DFT results

crystal & space group & case & method & remark & total spin moment m_s of the cell [μ_B] & largest atomic spin magnetic moment [μ_B] \\
\hline
rhombohedral GaIn6P7 & R3m, #160 & v_P[0] (site 1 of 7), 42 atoms/cell & r²SCAN+rVV10 & doubtful & 0.333 & 0.027 \\